Calculated properties

When the reaction N2H4* → NH2NH* + H* on Mo(110) precovered with 2.7 CH2CHCH2 per nm² (1.12 nm² cell) is calculated with harmonic transition-state theory on r²SCAN+rVV10//rev-vdW-DF2 (remark: the same calculation in rev-vdW-DF2 missed its lab check on clean surfaces' barriers), the log10 of the forward rate constant in s⁻¹ (200 °C) is 9.1, the log10 of the forward rate constant in s⁻¹ (300 °C) is 9.9, the log10 of the forward rate constant in s⁻¹ (400 °C) is 10.4 and the log10 of the backward rate constant in s⁻¹ (300 °C, per site at unit coverages) is -4.8.
When the reaction Ru(cymene)(chd)* → Ru(cymene)* + chd* on Ru(0001) precovered with 0.6 cymene per nm² (1.59 nm² cell, chd: 1,3-cyclohexadiene, cymene: p-cymene) is calculated with harmonic transition-state theory on r²SCAN+rVV10//rev-vdW-DF2 (remark: the same calculation in rev-vdW-DF2 missed its lab check on clean surfaces' barriers; DFT didn't follow the whole path; the saddle is mainly another motion than the bond's breaking; may be too fast, as any rise to the separated fragments isn't counted), the log10 of the forward rate constant in s⁻¹ (200 °C) is -27.5, the log10 of the forward rate constant in s⁻¹ (300 °C) is -20.3, the log10 of the forward rate constant in s⁻¹ (400 °C) is -15.1 and the log10 of the reaction probability per collision from the gas (300 °C, if the layer doesn't block it) is -21.3.